DFT results

hybrid DFT (HSE06) gives TaTi$_{9}$Rh$_{6}$ (space group Cmmm) (close pair) (remark: doubtful: it includes the strain energy of another functional's geometry) a defect pairing energy (negative when pairing is favourable) of 0.041 eV.

SevenNet-l3i5 (machine-learned potential) gives Pb$_{4}$Sn$_{2}$S$_{2}$TeSe$_{3}$ (space group Cm) an atomic volume of 29.1 Å³/atom.

RS-DDH predicts that the $\mathrm{Ga_{As}}^{0}$ defect in GaAl$_{3}$P$_{3}$As (space group Amm2) (32-atom cell) (remark: doubtful: the moment doesn't fit the electron count, so bands are partly filled on this k-mesh) has a calculated largest gap near E$_{F}$ of 0.432 eV, a calculated E$_{gap}$ (HOMO-LUMO) of 0.000 eV, a net spin magnetization integrated over the cell of 1 μ_B and a highest spin magnetic moment among all atomic sites of 0.186 μ_B.

DFT (r2SCAN) gives the $\mathrm{Ga_{B}}$ defect (site 2 of 3) in hP12-tungsten diboride (space group P6$_{3}$/mmc) (1 in 32) a unit cell dimension a of 3.038 Å, a c of 14.07 Å, an avg. dopant–NN distance (3 neighbors) of 1.914 Å and a change in average atomic volume of 2.647 %.